Sr4Au2BiAs (#123) by r²SCAN+rVV10 -> net magnetic moment 0.00 μB/atom
CsRbZn2MnTe4 (Ima2) by r²SCAN+rVV10 -> bulk modulus 22 GPa
MgNiZn (Cmcm) by r2SCAN -> shear modulus 46 GPa, Young's modulus 119 GPa
BiSb2Te3 (#164) by r²SCAN+rVV10 -> formation energy -0.16 eV/atom
PdSiSe3 (C2/m), (201) surface by r²SCAN+rVV10 -> surface energy 0.19 J/m2
chromium vanadate (#12) by HSE06, on the structure from r²SCAN+U, of the electrons alone, at long wavelengths -> birefringence 0.183, refractive index 2.366
Mg3TaN3F (Pm-3m) by PBEsol -> formation energy -1.50 eV/atom
CsAu9Ga16 (#123) by r²SCAN+rVV10 -> formation energy -0.20 eV/atom
SrBiO2I (#63) by r2SCAN -> calculated band gap 3.33 eV
BeSiS3 (#111) by r2SCAN -> lattice thermal conductivity in its best direction at 300 K by the Boltzmann equation in r2SCAN 13.15 W/(m K)
Sn4SiTe5 (#160), (10-17) face by r²SCAN+rVV10 -> surface energy 0.36 J/m2
PoS2 (R-3m) by r²SCAN+D4 -> net magnetic moment 0.00 μB/atom